Simulation summary

When intermetallic SrCa₂LaPt (P4/mmm) is calculated with r2SCAN, the ħω_p (intraband, unscreened) is 2.79 eV, the smallest eigenvalue of the unscreened plasma frequency tensor is 2.51 eV, the lowest bulk plasmon energy is 10.49 eV, the −Re(ε)/Im(ε) at a wavelength of 633 nm is 0.55, the opaque-surface solar absorptance α_sol is 42 % and the luminous transmittance of a 10 nm thick film is 43 %.
When Sr2Rh3ZnSb4 (P-4m2) is calculated with r2SCAN, the ħω_p (intraband, unscreened) is 4.18 eV, the smallest eigenvalue of the unscreened plasma frequency tensor is 2.58 eV, the lowest bulk plasmon energy is 14.30 eV, the −Re(ε)/Im(ε) at a wavelength of 633 nm is 0.32, the opaque-surface solar absorptance α_sol is 45 % and the luminous transmittance of a 10 nm thick film is 45 %.
We ran r2SCAN on intermetallic TaMo₃ (Immm) and found that its ħω_p (intraband, unscreened) is 7.18 eV, its smallest eigenvalue of the unscreened plasma frequency tensor is 6.76 eV, its lowest bulk plasmon energy is 11.00 eV, its opaque-surface solar absorptance α_sol is 34 %, its luminous transmittance of a 10 nm thick film is 15 % and its hyperbolic spectral bandwidth Δ(ħω) is 0.00 eV.
We ran r2SCAN on intermetallic Sc₄Mg₂Zr (Cmmm) and found that its ħω_p (intraband, unscreened) is 2.45 eV, its smallest eigenvalue of the unscreened plasma frequency tensor is 1.33 eV, its lowest bulk plasmon energy is 13.17 eV, its −Re(ε)/Im(ε) at a wavelength of 633 nm is 0.69, its opaque-surface solar absorptance α_sol is 36 % and its luminous transmittance of a 10 nm thick film is 30 %.